Measurements on Sr2MgSi2O7 (P-421m) find a formation enthalpy of -921.74 kcal/mol (298 K). At the r2SCAN+rVV10 level, Sr-åkermanite (Sr2MgSi2O7) (space group P-42_1m, No. 113) shows a formation energy per atom of -3.29 eV/atom.
At the r2SCAN+rVV10 level, RbPaSb2 (space group R-3m) shows a formation energy per atom of -0.59 eV/atom.
At the DFT-r2SCAN level, ReRuOs2 (space group Cmcm, No. 63) shows a formation energy per atom of -0.10 eV/atom.
At the DFT-r2SCAN level, Pd2Cu10AgAu11 (space group P-4m2, No. 115) shows a formation energy per atom of -0.09 eV/atom.
At the DFT-r2SCAN level, Sr2MgO2F2 (space group I4/mmm, No. 139) shows a formation energy per atom of -3.36 eV/atom.
According to r2SCAN+rVV10, Sr2BiBr (space group I4_1/amd, No. 141) has a formation energy per atom of -1.63 eV/atom.
At the DFT-r2SCAN level, Na2CaMo6Se8 (space group P1, No. 1) shows a formation energy per atom of -0.91 eV/atom.
At the DFT-r2SCAN level, BaSr3HfTiO8 (space group Amm2, No. 38) shows a formation energy per atom of -3.38 eV/atom.
According to HSE06+D3, Mo2O4(AsO4)F (space group P-42_1m, No. 113) has a formation energy per atom of -1.66 eV/atom.
As measured, Ca3(BO3)2 (R-3c) has a formation enthalpy of -3429.1 kJ/mol (298 K). According to r2SCAN0, takedaite (Ca3(BO3)2) has a formation energy per atom of -3.18 eV/atom.
At the r2SCAN+rVV10 level, In13Ge2B2As15S64 (space group P1) shows a formation energy per atom of -0.29 eV/atom.
At the r2SCAN+rVV10 level, α-AgGaO2 (space group R-3m) shows a formation energy per atom of -1.47 eV/atom.
According to DFT-HSE06, Ba2SrSiO5 (space group I4/mcm, No. 140) has a formation energy per atom of -2.93 eV/atom.
According to DFT-r2SCAN, WRu2Os (space group Pmmn, No. 59) has a formation energy per atom of -0.04 eV/atom.
At the DFT-r2SCAN level, Li2CoN (space group P2_1/c, No. 14) shows a formation energy per atom of -0.37 eV/atom.
At the DFT-HSE06 level, monoclinic Gd2Mo3O12 shows a formation energy per atom of -2.51 eV/atom.
At the r2SCAN+rVV10 level, Cs2Pd3Te4 (space group Fmmm, No. 69) shows a formation energy per atom of -0.75 eV/atom.
When Al2S3 (P61) is measured, the formation enthalpy is -724 kJ/mol (single crystal, 298 K). At the DFT-r2SCAN level, Al2S3 (space group R-3c, No. 167) shows a formation energy per atom of -1.21 eV/atom.
According to DFT-r2SCAN, Y4N2Te3 (space group Pnna) has a formation energy per atom of -1.82 eV/atom.
According to DFT-r2SCAN, TaMo (space group Pm-3m, No. 221) has a formation energy per atom of -0.20 eV/atom.
According to PBE0, ScAl3O6 (space group Pna21) has a formation energy per atom of -3.28 eV/atom.
According to DFT-PBEsol, SmPtGe (space group I4_1md, No. 109) has a formation energy per atom of -1.06 eV/atom.
At the DFT-r2SCAN level, Zr5Pd5Cu2Au8 (space group P2/c, No. 13) shows a formation energy per atom of -0.60 eV/atom.
According to r2SCAN+rVV10, Y3Bi5O8I4Br4 (space group Cmm2, No. 35) has a formation energy per atom of -1.92 eV/atom.